According to r2SCAN+rVV10, a vertical MgAl2S4/ZrS2 heterostructure of monolayers has a binding energy of 12.9 meV/Å², a spacing of 3.36 Å and an interface dipole of -0.113 eV.